DFT results

When MgHfAs2 (I-42d) is calculated with DFT-PBE, the lowest optical phonon at the zone centre (negative if imaginary) is 59.40 cm⁻¹.
We ran Stillinger-Weber (force field) on Zn2SeTe (P-4m2, No. 115) (+2% uniaxial strain along [110]) and found that its lowest optical phonon at the zone centre (negative if imaginary) is 107.4 cm⁻¹.